Formula; Space group; System; Functional; Remark; Result
adsorbed H atom on the mixed Ni–Si termination of NiSi(111) in the presence of preadsorbed O (10.4 atoms nm⁻²); -; 1.16 nm² cell; RPBE//rev-vdW-DF2; "the same calculation in rev-vdW-DF2 missed its lab check on clean surfaces; the surface itself rearranges; the layer rearranges into a lower form than its reference; the layer has a lower arrangement that the search missed; the search may have missed a lower arrangement of the layer; may include a further rebuilding of the surface"; "formation energy with H₂(g) as the reference state -0.17 eV; adsorption energy difference from the bare surface (positive if weaker) 0.36 eV"
Cu ad-cluster of 2 atoms on a freestanding MoS₂ sheet one layer thick, lacking one in 16 of its top S atoms; -; unreacted with the surface; HSE06+D3(BJ)//r2SCAN+rVV10; "the same calculation in r2SCAN+rVV10 missed its lab check; only one of the forms has an atom in the vacancy; a much lower form may have been missed"; energy of the heaped or upright form less the flat-lying form 2.14 eV
methylated a-SiO₂ (SiOCH model) with 2.8 Si-CH₃ and 1.4 OH per nm²; -; "bis(ethylcyclopentadienyl)ruthenium adsorbed on a full inhibitor layer of butyltrihydroxysilane (bound by Si(nBu)(OH)3 → SiC4H11O3* + H*; 2.8 per nm²), less one molecule per cell,, 1.45 nm² cell"; transition-state theory on HSE06-D3(BJ)//r2SCAN+rVV10; "not checked against measurements; one patch of a glass that a learned potential made; the slab may have a lower form; with estimated vibrations"; "Arrhenius E_des for intact molecular desorption at 250 °C 0.85 eV; log10 k_des (k_des in s⁻¹) for desorption of the intact molecule at 150 °C 8.1; log10 k_des (k_des in s⁻¹) for desorption of the intact molecule at 250 °C 10.1; log10 k_des (k_des in s⁻¹) for desorption of the intact molecule at 350 °C 11.4"
MoO₂Br(ads) on Mo(110); -; -; optB88-vdW//rev-vdW-DF2; "the same calculation in rev-vdW-DF2 missed its lab check on binding energies; some starts fell apart, so it may be short-lived"; "adsorption Gibbs free energy ΔG_ads(T, p) at T = 200 °C and p = 10 Pa, harmonic approximation -4.11 eV; adsorption Gibbs free energy ΔG_ads(T, p) at T = 300 °C and p = 10 Pa, harmonic approximation -3.81 eV; adsorption Gibbs free energy ΔG_ads(T, p) at T = 400 °C and p = 10 Pa, harmonic approximation -3.51 eV"
an extra Na atom in organosilicate glass (SiCOH) with one methyl group to three Si; -; Fermi level at mid-gap; HSE06 on r2SCAN geometries; "not checked against measurements; the glass is a bond-switching model"; equilibrium charge state 1 e
Ge-O bond cleavage in Ge(OH)₃-OH by HCl in aqueous solution; -; 3 further explicit waters, etchant at 1 mol/L, its parts already together, associative path; ωB97M-V/C-PCM//B3LYP-D4; "this method missed its lab check; the change with temperature is unreliable"; decadic logarithm of the Eyring–Polanyi rate per bond in s⁻¹ at 80 °C with the pre-formed etchant complex at 1 mol dm⁻³ 8.3
tetragonal (P42/nmc) Hf0.5Zr0.5O2 with La on 12.5% of the cation sites, Si on 6.25% of the cation sites and compensating vacancies on 3.12% of the O sites; -; stress-free, one quasi-random Hf13Zr13La4Si2O62 cell; LDA; "not checked against measurements; the tetragonal cell is distorted, and is tetragonal only on average"; average high-frequency dielectric constant ε∞ 5.09
SiF₂N(CH₃)₂_ads → SiFN(CH₃)₂_ads + F_ads on silicon-terminated Mo₃Si(110); -; -; r2SCAN+rVV10//rev-vdW-DF2; not checked against measurements; ΔE of reaction with adsorbates at infinite separation 0.52 eV
wurtzite AlN; P6₃mc; As_N defect, charge +1, spin 1/2, about C3v symmetry, nucleus: Al with 3 N at 1.85 to 1.86 Å and 1 As at 2.47 Å, 2.47 Å from the atom with the most spin; PBEsol on HSE06 geometries; the isotropic part lacks core polarization; "isotropic hyperfine parameter a for ²⁷Al -11.7 MHz; ²⁷Al anisotropic hyperfine constant b (A∥ = a + 2b) 7.45 MHz"
dimerized Si(100)-(2×1) surface saturated with one H atom per dimer atom; -; SiHCl3 adsorbed, 1.18 nm² cell; ωB97M-V//r2SCAN+rVV10; not checked against measurements; energy change on adsorption of the intact molecule (negative if bound) -0.38 eV
coincidence interface of tetragonal MoSi2(110) with N-terminated WC-type TaN(0001); -; matched at 4:9 surface cells, rotated by 0.1°, TaN strained by 2.8% and 2.5%; r2SCAN+rVV10; "the same calculation in r2SCAN missed its lab check; an idealized interface; its electronic or magnetic state is unsure; the parted face is only metastable"; work of adhesion, Wad 3.18 J/m²
adsorbate-free W (110) facet; -; "C atom (in C8H13Pt; bonded to 3 H and Pt) of reacted Pt(MeCp)Me3 (split into C8H13Pt (on W) and CH3 (on W)), coverage 0.88 per nm²"; RPBE ΔSCF on r2SCAN+rVV10 geometries; "its lab check passed, but had no case like this; other products may be lower"; C 1s BE (vs. EF, one-point calibration to experiment) 283.32 eV
bare Ni(100) following nitrogen adsorption, 4.2 × 10¹⁴ cm⁻² N added; -; removal of one surface atom as Ni(g), 0.96 nm² cell; r2SCAN+rVV10; "not checked against measurements; an upper bound; its electronic state is in doubt"; removal energy at the easiest site found, with any ligands taken from the surface 5.94 eV
gas-phase reaction Si(OH)(OtBu)3 → Si(OH)2(OtBu)2 + Me2C=CH2; -; -; transition-state theory on ωB97M-V//PBE0-D3(BJ); not checked against measurements; "log10 k_uni (s⁻¹) in the high-pressure limit at 200 °C -11.9; log10 k_uni (s⁻¹) in the high-pressure limit at 300 °C -7.3; log10 k_uni (s⁻¹) in the high-pressure limit at 400 °C -4.2"
reaction Al(CH3CH(CH2)CH3)2* → Al(CH3CH(CH2)CH3)* + CH3CH(CH2)CH3* on RhAl(110); -; -; non-spin-polarized r2SCAN+rVV10//rev-vdW-DF2 in VASP; "the same calculation in rev-vdW-DF2 missed its lab check; these minima needn't be the lowest"; "forward reaction barrier relative to the local minimum directly before the TS 0.109 eV; barrier of the reverse reaction from the nearest minimum on the product side of the transition state 0.196 eV"
otherwise H-terminated Ge(110); -; band of the Ge-H stretch of GeH bonded to three Ge (one mode per cell) at the reacting site after the step GeH3* → GeH* + H2(g) (at two bonded surface atoms (Ge-GeH3 and Ge-H)), 1.4 nm² cell; r2SCAN+rVV10; "not checked against measurements; this method's intensities are noisy on Si and Ge, and weak ones by twofold or more; the product may have lower forms"; IR intensity per cell with the field normal to the surface 6.0 km/mol
aqueous [Ru(SO4)(OH)(H2O)4]; -; "octahedral, doublet, ligand bound by 1 sulfuryl O; ligand, in any protonation state: sulfate"; B3LYP-D4/C-PCM with 12 explicit outer waters; -; "mean bond length from Ru to the ligand's sulfuryl O 2.035 Å; mean ruthenium–oxygen distance for coordinated OH⁻ 1.951 angstrom; ⟨r(Ru–OH2)⟩ 2.114 angstrom; number of hydrogen bonds donated to outer-sphere water molecules 7; number of HOH···solute hydrogen bonds from the outer waters 7"
an extra Zn atom in hydrogenated amorphous silicon carbonitride (SiCN:H) with 21% H; -; charge 0, mean over cells' lowest sites; r2SCAN; "the glass is a bond-switching model; the guest binds to a flaw of the glass in some cells"; "QTAIM charge of Zn 0.70 e; M_tot 0 μB"
isolated neutral Sr–In diatomic system; -; lowest electronic state found, positive if the In end is positive; scalar-relativistic r2SCAN; -; "net electric dipole at a pair distance of 2.2 Å -2.84 D; net electric dipole at a pair distance of 2.4 Å -3.66 D; net electric dipole at a pair distance of 2.6 Å -4.46 D; net electric dipole at a pair distance of 2.8 Å -5.11 D"
hexagonal MoP; P6̄m2; freestanding 0.84 nm (101̄0) film, 6 atomic layers, unlike faces with the top one P-terminated, with 9.7 F atoms/nm² adsorbed in an ordered layer on the top face, 300 K, current along [1-210]; PBEsol + non-self-consistent spin-orbit coupling on rescaled r2SCAN geometries; not checked against measurements; "Sharvin conductance per unit width 7.66 G₀/nm; ballistic conductance per unit area 0.711 ×10¹⁵ S/m²; (G_bal/A)/(G_bal/A)_bulk 1.13; σ/σ_bulk (same constant τ) 0.709; ballistic conductance normalized to the clean-film value in the same crystallographic direction 0.971"
tetragonal (P42/nmc) Hf0.5Zr0.5O2 with Cr on 18.8% of the cation sites and compensating vacancies on 4.69% of the O sites; -; stress-free, one quasi-random Hf13Zr13Cr6O61 cell; r2SCAN+rVV10; the tetragonal cell is distorted, and is tetragonal only on average; "mean BEC of Cr 3.30 e; mean BEC of Hf 5.18 e; mean BEC of Zr 5.35 e; mean BEC of O -2.57 e"
clean GaAs(001)-c(4×4)β; -; neutral Sb atom on As's site, 1.28 nm² cell; rev-vdW-DF2//r2SCAN+rVV10; r2SCAN+rVV10 missed its lab check; "segregation energy from the eighth atomic layer to the top atomic layer (negative if favourable) -0.75 eV; segregation energy from the eighth atomic layer to the second atomic layer (a fourfold site next to two anions) (negative if favourable) -0.34 eV; segregation energy from the eighth atomic layer to the second atomic layer (a threefold site next to one anion) (negative if favourable) -0.47 eV; segregation energy from the eighth atomic layer to the fourth atomic layer (negative if favourable) -0.16 eV; segregation energy from the eighth atomic layer to the sixth atomic layer (negative if favourable) 0.02 eV"
clean RuAl(110); -; "surface Al atom (bonded to 6 Ru and 2 Al, and to F of the adsorbate; level with the adsorbate-free surface's top heavy atom; one of 2 alike) beside reacted F2 (split into 2 × F (on Al and Ru)), coverage 1.00 per nm²"; r2SCAN on r2SCAN+rVV10 geometries; other products may be lower; "ground-state QTAIM charge of Al 1.99 e; final-state partial charge on Al from Bader analysis, including the charge of the core hole 0.85 e"
gas-phase dissociation Si(nBu)F3 → Si(nBu)F2 + F; -; -; PBE0-D3(BJ)//ωB97X-D3(BJ); not checked against measurements; 0 K bond dissociation energy 6.78 eV